First-principles data

With r2SCAN, we obtain for the (001) surface of HfZr₂TiSi₆Se₂ (Pmma) (remark: on the first side of (001), next to Se and Zr) a r2SCAN H₂(g) dissociative chemisorption barrier of 2.09 eV, an adsorption energy ΔE_ads of H₂ dissociated into neighboring fragments, calculated with r2SCAN of 1.83 eV and an energy of the H₂ dissociation transition state with the r2SCAN functional of 2.09 eV.
Calculations on Sc₂Pt₁₁Bi₄ (Amm2) with r2SCAN yield a V/N of 20.4 Å3/atom.
With r2SCAN, we obtain for La3Ge5 (Cmcm) a ρ of 6.76 g/cm^3, an energy above the lowest-energy combination of other phases of 50 meV/atom, a cohesive energy E_c of 4.70 eV atom⁻¹ and a DOS(E_F) of 0.65 per eV per atom.
Calculations on the (310) surface of MgAg₆Al₂ (Immm) with r2SCAN yield a specific surface energy of 0.90 J/m^2.